DFT results

Pd on Zr's site in monoclinic ZrO2 [P21/c] (net spin 1 μB at charge -1 and 0 μB at charge -2, in a metastable form at charge -2) was studied in HISS + one-dimensional multiphonon theory with HSE06 coupling (remark: a lower electronic state was found; such values missed their lab check badly, and real capture can be far faster), where its direct multiphonon capture cross-section at 300 K (electron capture at charge -1) equals 1.2e-21 cm².